Task: estimate the RPBE//r2SCAN+rVV10 result for the etch step (*Si)2(*SiCl)SnCl + Cl(g) → Sn-Cl-Si, with the radical bridging the two atoms whose bond has parted (Cl• breaking the Sn-Si back bond, from the Sn side; Sn in place of the reacting Si atom) on silicon (100)-(2×1) with a single chlorine on each dimer atom (lateral cell area of 1.18 nm²) (remark: r2SCAN+rVV10 missed its lab check on barriers; a barrierless path may exist; its electronic state is in doubt; other bonds change too; semilocal DFT tends to lower or remove radicals' barriers; the saddle may be that of another motion; without the halogen atom's spin-orbit coupling).
Answer: transition-state energy (relative to the separated reactants) 0.15 eV

Q: What does r2SCAN+rVV10 give for the reaction As-As + HCl → As-Cl + H-As of one molecule with one As-As bond in As<sub>2</sub>Se<sub>3</sub> in the amorphous state (lowest located in a site search for this bond type) (remark: barely checked against measurements; a learned potential made the glass; probably about 0.2 eV too low, to judge by coupled cluster on molecules; a higher saddle may lie on the way)?
A: The transition-state energy (relative to the free gas and the empty glass) is 0.54 eV.